Computed values

DD-PBE0 on HSE06 geometries gives a defect pair of C incorporated on the N sublattice and Li incorporated on the Al sublattice in AlN (charge -2, spin 1/2, about C3v symmetry, nucleus: Al with 4 N at 1.83 to 1.91 Å, 4.88 Å from the atom with the most spin, mean of 3 alike) a quadrupole coupling eQVzz/h of ²⁷Al of -5.75 MHz and a net spin on the atom (in its Voronoi cell) of 0.002 electrons.